compound & case & theory & remark & relative free energy ΔG of the adduct INT3 at 25 °C with the separated reactants as reference [kJ/mol] & ΔG(separated reactants → TS4) at 25 °C (H transfer with Si–O bond breaking) [kJ/mol] & ΔG$_{PC}$ relative to isolated reactants (T = 25 °C) [kJ/mol] \\
\hline
cleavage of the Si–O bond in the Zr silicate model cluster SiF$_{3}$-OZr(OH)$_{3}$ by aqueous HF in the presence of H$_{3}$O⁺ & 3 further explicit waters, etchant at 1 mol/L, its parts already together, associative path & PBE0-D3(BJ)/SMD//B3LYP-D4 & this method missed its lab check; includes the metal's uptake of water; the metal may hold too few waters; forms with a further bridge, which can be much lower, were left out & -46.9 & -18.9 & -46.2 \\